{"compound": "rutile GeO₂ (P42/mnm) doped with Sb on 4.17% of the Ge sites (1.5×10²¹ cm⁻³)", "system": "periodic array of neutral dopants, at the undoped r2SCAN lattice", "method": "DFT (r2SCAN)", "remark": "the same calculation in HSE06 missed its lab check", "change from spin-orbit coupling in the optical effective mass (undoped host with as many electrons in rigid bands) [%]": 0.0}
{"compound": "amorphous Si:H at 10 at.% H concentration (cell composition H₁₂Si₁₀₈)", "system": "reaction Si-H + NH3 → Si-NH2 + H2 of one molecule with one Si-H bond, at one 1.51 Å bond picked for a low product, with the attacked Si bonded to 1 H and 3 Si, and the leaving H to 1 Si", "method": "r²SCAN on r²SCAN+rVV10 geometries", "remark": "barely checked against measurements; a learned potential made the glass; some cells of the glass have a lower form; probably about 0.2 eV too low, to judge by coupled cluster on molecules; the highest of 2 saddles", "transition-state energy (relative to the free gas and the empty glass) [eV]": 1.04}
{"compound": "zirconium nitride", "space_group": "Fm3̄m", "system": "under a constant hydrostatic tension of 2 GPa, in tension along [100], other stresses relaxed, stress and strain counted from the hydrostatic state", "method": "DFT (r2SCAN)", "true tensile stress (at 1% tensile strain) [GPa]": 4.52, "true tensile stress (at 2.5% tensile strain) [GPa]": 10.5, "true tensile stress (at 5% tensile strain) [GPa]": 18.4, "true tensile stress (at 7.5% tensile strain) [GPa]": 23.9}
{"compound": "pristine Ir(111)", "system": "band of the C-C stretch of CH bonded to two C and Ru (the higher in wavenumber of 2 such; 2 modes per cell) at the reacting site after the step RuCp2 → Ru(C5H5)* + C5H5*, 1.0 nm² cell", "method": "rev-vdW-DF2", "remark": "the product may have lower forms", "mean length of the stretching bonds [Å]": 1.432}
{"compound": "aqueous conversion of [Ru(C6H4O2)2(OH)(H2O)]²⁻ (octahedral, doublet, ligand bound by 4 phenolic O) to [Ru(C6H4O2)2(OH)]²⁻ (square pyramidal, quartet, ligand bound by 4 phenolic O)", "system": "balanced by liquid water; ligand, in any protonation state: catecholate", "method": "r²SCAN-D4/SMD//B3LYP-D4 with no outer waters", "remark": "not checked against measurements", "standard Gibbs energy change at 25 °C [kJ/mol]": 40.5}
{"compound": "YAG (YAG)", "system": "substitutional vanadium on the Al site, on the 16a site with 6 O neighbours at a mean 1.92 Å", "method": "hybrid DFT (HSE06)", "remark": "less sure for a partly filled d or f shell; the host's gap may be too narrow; this method missed its lab check", "transition level above valence band (+2/+1) [eV]": 1.31, "transition level below conduction band (+2/+1) [eV]": 4.97, "transition level above valence band (+1/0) [eV]": 2.77, "transition level below conduction band (+1/0) [eV]": 3.52, "transition level above valence band (0/-1) [eV]": 5.07, "transition level below conduction band (0/-1) [eV]": 1.21}
{"compound": "gas-phase dissociation Mg(NH2)(NHtBu)⁺ → Mg(NH2) + NHtBu⁺ (rearranged)", "method": "ωB97M-V//ωB97X-D3(BJ)", "remark": "not checked against measurements", "dissociation energy at 0 K [eV]": 0.80}
{"compound": "C on Si's site with added H near the interface of nitrided SiO2 on the polar faces of 4H-SiC", "system": "5.8 Å into the 4H-SiC from interface 1, the Si face, (0001), of 4H-SiC against nitrided SiO2", "method": "hybrid DFT (HSE06)", "remark": "one site in one model; not checked against measurements", "binding energy (positive if bound) relative to interstitial H 4.9 Å into the 4H-SiC (Fermi level at the VBM of 4H-SiC) [eV]": 1.85, "binding energy (positive if bound) relative to interstitial H 4.9 Å into the 4H-SiC (Fermi level at mid-gap of 4H-SiC) [eV]": 1.96, "binding energy (positive if bound) relative to interstitial H 4.9 Å into the 4H-SiC (Fermi level at the CBM of 4H-SiC) [eV]": 1.28}